DFT results

[DFT-r2SCAN] Mo2Ru3Ni (space group P-6m2): net magnetization = 0.15 μB per atom
[DFT-r2SCAN] ordered PuSe0.5S0.5 (space group P4/mmm): net magnetization = 2.87 μB per atom
[r²SCAN+rVV10] KMnF4 (space group P21/c), (010) surface, 11.5 Å film: net magnetization = 0.67 μB per atom
[DFT-PBEsol] Mn2Co4Au2N (space group I4/mmm): net magnetization = 1.16 μB per atom